DFT results

HfZrO4 (space group Pc), O_i–O_i, polar ortho. phase, Hf and Zr (001) planes stacked alternately, O site of coordination number 3, net charge 0, C1 defect symmetry; RPBE at r2SCAN's lattice (remark: the structure may be metastable in r2SCAN); minimum O-O bond distance at the defect site 1.466 angstrom; 2nd-shortest O-O bond length at the defect 1.469 angstrom
A-type La2O3, O_i, Q = 0, O site with 6 nearest neighbours, Ci (near-C2h) symmetry; PBEsol at r2SCAN's lattice; O–O bond length at the defect 1.452 angstrom
rock-salt MgO, O_i, q = +1, point group C_2h; PBEsol at r2SCAN's lattice; O–O bond length at the defect 1.370 angstrom
c-In2O3, Ga_In–O_i, charge state +1, C1 symmetry; RPBE at r2SCAN's lattice; O–O bond length at the defect 1.378 angstrom